| Crystal | Space group | Case | Functional | Work function [eV] |
|---|---|---|---|---|
| CsCl-type AlRh | - | (210) surface plane | DFT-r2SCAN | 4.26 |
| PtAcSi | P6_3/mmc | (0001) surface plane | DFT-r2SCAN | 1.84 |
| Pb5Rh3Rb2 | R-3m | (0001) surface plane | DFT-PBE | 1.49 |
| B19 IrMo | Pmma | (101) surface plane | DFT-r2SCAN | 4.42 |
| CaScGe2 | Pmmn | (001) surface | DFT-r2SCAN | 2.07 |
| PdRuCa2 | Fm-3m | (331) surface plane | r²SCAN+rVV10 | 2.71 |
| Sn2Hf4NaSi | I4/mcm | (110) surface plane | DFT-r2SCAN | 3.66 |
| BaNiSi2 | Cmcm | (110) surface, no spin | DFT-r2SCAN | 2.09 |
| GeIrS | Pca2_1 | (010) surface plane | r²SCAN+rVV10 | 5.34 |
| Pt2ScBa | P2_1/m | (001) surface plane | DFT-r2SCAN | 2.31 |
| Ba2IrGa | Pmmn | (001) surface | DFT-r2SCAN | 1.86 |
| SnAlZr | P4/nmm | (001) surface plane | DFT-r2SCAN | 4.02 |